First-principles data

| crystal | case | functional | remark | result |
|---|---|---|---|---|
| bare Cu(111) | dicarbonyl(cyclopentadienyl)(ethyl)ruthenium adsorbed on a full inhibitor layer of butanethiol (bound by BuSH → C4H9S* + ½ H2; 6.1 per nm²), 1.48 nm² cell | r²SCAN+rVV10 | not checked against measurements | molecular adsorption energy (negative if bound) -0.39 eV |
| W(110), with half a layer of O in threefold hollows (2×1) | reaction [C6H6N]* + Hf(NMe2)4 → NMe2* + [C6H6N]Hf(NMe2)3 (Hf(NMe2)4 = tetrakis(dimethylamido)hafnium) at a full inhibitor layer of aniline (bound by aniline → C6H6N* + ½ H2; 3.5 per nm²), less one molecule per cell,, 1.70 nm² cell, gas at 10 Pa | transition-state theory on optB88-vdW//r²SCAN+rVV10 | not checked against measurements; from a constrained structure, not a true saddle; with estimated vibrations | log10 of the rate constant of the reaction from the adsorbed state in s⁻¹ (250 °C) -13.2 |